Br₅InK₄ [I4/m, no. 87], S substituting for Br (next to 2 In and 4 K), 1-in-20 replacement by r²SCAN -> net spin moment of the cell 1 μB, largest spin moment on one atom 0.210 μB
GaMg₂O₆Pt [R3, no. 146], neutral O monovacancy (site 1 of 2), periodic cell with 40 atoms by GGA-PBEsol -> density of states within about 0.4 eV of the Fermi level 0.399 states/eV per atom
rock-salt SrS [Fm-3m] by HSE -> calculated smallest direct gap 3.992 eV [measured: smallest direct gap = 4.83 eV (NaCl structure, 2 K, at X)]
BiC₃Ti₄ (112̄0) [R3̄m, no. 166], film thickness 7.9 Å by DFT-LDA (remark: doubtful: it includes the strain energy of another functional's geometry) -> surface energy 2.57 J/m²
Rb4AlIn3Bi4H4 [P3m1] by PBEsol+D3(BJ) (remark: doubtful: it includes the strain energy of another functional's geometry) -> energy of formation -0.27 eV per atom
Bi₃CuHf₂ [P4̄m2, no. 115], Ge substituting for Bi (8-fold site), 1-in-12 replacement by DFT-LDA (remark: doubtful: it includes the strain energy of another functional's geometry) -> substitution energy -0.11 eV
MgYZn₄ [P6/mmm, no. 191], Al substituting for Mg, 1-in-6 replacement by r²SCAN+D3(BJ) -> density of states within about 0.4 eV of the Fermi level 0.420 states/eV per atom
Fe₄ScTa [F4̄3m, no. 216], neutral Sc monovacancy, periodic cell with 24 atoms by r²SCAN -> mean outward shift of the defect site's first shell of neighbours -0.055 Å, largest shift of a host atom 0.159 Å
RbAg3Se2 [C2/m], (110) surface, 8.3 Å film by HSE -> ionization potential 4.70 eV
Sb₂Se₂Te [R3̄m, no. 166] by DD-RSH-CAM -> calculated widest gap near the Fermi level 0.608 eV, calculated gap between filled and empty levels 0.608 eV
BiGaO₄ [Cmmm, no. 65], N substituting for O (next to 1 Bi and 2 Ga), 1-in-16 replacement by r²SCAN -> substitution energy 4.23 eV
Hf₂PtS₄Se₂ [P3m1, no. 156] by MN15 -> calculated widest gap near the Fermi level 2.541 eV, calculated gap between filled and empty levels 2.541 eV
AlBi₂Ga [R3m, no. 160], neutral H in an interstitial position, periodic cell with 28 atoms by r²SCAN-L -> density of states within about 0.4 eV of the Fermi level 0.124 states/eV per atom
Cs2GeI4 [I4/mmm], (100) surface, 8.7 Å film by GGA-PBEsol -> surface energy 0.15 J/m²
Ca₂O₈SnTi₂ [C2/m, no. 12] by SevenNet-0 (machine-learned potential) -> lowest optical phonon at the zone centre (negative if imaginary) 55.51 cm⁻¹
F₆TaTl [Fm3̄m, no. 225], Zr substituting for Ta, 1-in-4 replacement by GGA-PBEsol (remark: doubtful) -> net spin moment of the cell 0.408 μB, largest spin moment on one atom 0.079 μB
AlAs₃GaIn [P3m1, no. 156], Se substituting for As (next to 1 Al and 3 Ga), 1-in-12 replacement by SOGGA -> substitution energy 0.14 eV
Y5Sn3 [I4/mcm], (101) surface, 5.4 Å film by r²SCAN -> work function 3.35 eV
Te₃Ti₂ [R3̄, no. 148], neutral Ti monovacancy (6-fold site), periodic cell with 30 atoms by HISS -> density of states within about 0.4 eV of the Fermi level 0.353 states/eV per atom
F₆FeNb [Fm3̄m, no. 225] by r²SCAN+rVV10 -> largest spin moment on one atom 3.697 μB
Ag₂Pd₅Sc [I4/mmm, no. 139] by GGA-PBEsol -> energy of formation -0.45 eV per atom
Ag₃CsSe₂ [C2/m, no. 12], neutral Ag monovacancy (next to 7 Ag and 3 Se), relative to the pure elements, supercell of 36 atoms by HSE (remark: doubtful: it includes the strain energy of another functional's geometry) -> defect formation energy 1.06 eV
ditantalum silicide (Ta₂Si) [I4/mcm, no. 140], vanadium substituting for Si, 1-in-8 replacement by r²SCAN -> lattice constant a 6.194 Å, lattice constant c 5.062 Å, mean distance from the doped site to its 10 nearest neighbours 2.609 Å, change in volume per atom 1.078 %
AlSc₂Si₂ [P4/mbm, no. 127], neutral B in an interstitial position, periodic cell with 30 atoms by r²SCAN -> largest shift of a host atom 0.079 Å
CsCl-type RuSi [Pm-3m], Fe substituting for Si, 1 in 16 by GGA-PBEsol -> density of states within about 0.4 eV of the Fermi level 0.261 states/eV per atom, spin polarisation near the Fermi level -23.32 %, net spin moment of the cell 4.138 μB, largest spin moment on one atom 3.119 μB
Ir₃Ni (1 0 0) [I4/mmm, no. 139], film thickness 5.6 Å by optPBE-vdW -> calculated band gap 0.00 eV
Cs₂F₄O₂Te [C2/m, no. 12], N substituting for O, 1-in-8 replacement by GGA-PBEsol -> substitution energy 4.92 eV
GaKPo₂ (1 0 1) [I4/mcm, no. 140], film thickness 5.5 Å by WC (remark: doubtful: it includes the strain energy of another functional's geometry) -> surface energy 0.17 J/m²
AlCuFe (1 0 0) [P4/nmm, no. 129], film thickness 7.3 Å by SCAN+rVV10 -> work function 4.01 eV
MoV₃W₃ (0 1 0) [P1̄, no. 2], film thickness 12.6 Å by DFT-LDA (remark: doubtful: it includes the strain energy of another functional's geometry) -> surface energy 3.83 J/m²
CdZn3Se3Te [R3m], In substituting for Cd, 1 in 4 by HSE -> calculated widest gap near the Fermi level 1.391 eV, calculated gap between filled and empty levels 0.000 eV
AgAsIn₂Se₂ [I4̄m2, no. 119] by GGA-PBEsol -> energy of formation -0.30 eV per atom